Computed values

ScCr₆Ge₆ [Amm2]
functional: r²SCAN
average Bader charge of Sc: 1.57 e
average Bader charge of Cr: 0.49 e
average Bader charge of Ge: -0.75 e

WFe3Pt12 [P4/mmm]
functional: r²SCAN
average Bader charge of W: 1.44 e
average Bader charge of Fe: 1.03 e
average Bader charge of Pt: -0.38 e

Cs₂KLuF₆ [I4/m]
functional: r²SCAN
average Bader charge of Cs: 0.92 e
average Bader charge of K: 0.89 e
average Bader charge of Lu: 2.32 e
average Bader charge of F: -0.84 e

C₂H₁₀ClN₂O₂P [P2₁]
functional: r2SCAN+rVV10
average Bader charge of C: -0.35 e
average Bader charge of H: 0.34 e
average Bader charge of P: 3.46 e
average Bader charge of O: -1.53 e
average Bader charge of N: -1.16 e
average Bader charge of Cl: -0.77 e

Hf₄CO [P2₁/c]
functional: r²SCAN
average Bader charge of Hf: 0.97 e
average Bader charge of C: -2.38 e
average Bader charge of O: -1.51 e

BaAgI₃ [C2/m]
functional: r2SCAN+rVV10
average Bader charge of Ag: 0.35 e
average Bader charge of Ba: 1.52 e
average Bader charge of I: -0.62 e

Sc₅PtIn₄ [P4/mmm]
functional: r²SCAN
average Bader charge of Sc: 1.37 e
average Bader charge of Pt: -1.92 e
average Bader charge of In: -1.24 e

Cs₂AuVS₄ [Fddd]
functional: r2SCAN+rVV10
average Bader charge of Cs: 0.83 e
average Bader charge of Au: 0.06 e
average Bader charge of V: 1.58 e
average Bader charge of S: -0.82 e

Y₃Ni₂Al₇ [R3̄m]
functional: r²SCAN
average Bader charge of Y: 1.48 e
average Bader charge of Ni: -2.75 e
average Bader charge of Al: 0.15 e

K4SrP2S8 [Ibam]
functional: r2SCAN+rVV10
average Bader charge of K: 0.84 e
average Bader charge of Sr: 1.56 e
average Bader charge of P: 1.64 e
average Bader charge of S: -1.02 e

filled skutterudite CaFe₄Sb₁₂
functional: r²SCAN
average Bader charge of Ca: 1.41 e
average Bader charge of Fe: 0.01 e
average Bader charge of Sb: -0.12 e

AgBiSnTe₃ [P2₁/m]
functional: r2SCAN+rVV10
average Bader charge of Ag: 0.09 e
average Bader charge of Bi: 0.78 e
average Bader charge of Sn: 0.74 e
average Bader charge of Te: -0.54 e

Ti₂FePdCu₂Al₂ [P4̄m2]
functional: r²SCAN
average Bader charge of Ti: 1.35 e
average Bader charge of Fe: -1.41 e
average Bader charge of Pd: -1.86 e
average Bader charge of Cu: -1.02 e
average Bader charge of Al: 1.30 e

NH₂TeF₅ [P2₁]
functional: r2SCAN+rVV10
average Bader charge of N: -1.21 e
average Bader charge of H: 0.47 e
average Bader charge of Te: 3.65 e
average Bader charge of F: -0.68 e

Ti₂GeSi₃ [C222₁]
functional: r²SCAN
average Bader charge of Ti: 1.26 e
average Bader charge of Ge: -0.65 e
average Bader charge of Si: -0.62 e

V₅MnRu₆ [Cmmm]
functional: r²SCAN
average Bader charge of V: 1.13 e
average Bader charge of Mn: 0.66 e
average Bader charge of Ru: -1.06 e